[HSE] ZnSe (space group F4̄3m), As diffusing interstitially, zinc-blende, q=+1: migration barrier (in all three dimensions) = 0.73 eV
[RPA+ on r2SCAN's orbitals] ZnS, As diffusing interstitially, zinc-blende, q=-1 (remark: this method missed its lab check): migration barrier (in all three dimensions) = 0.48 eV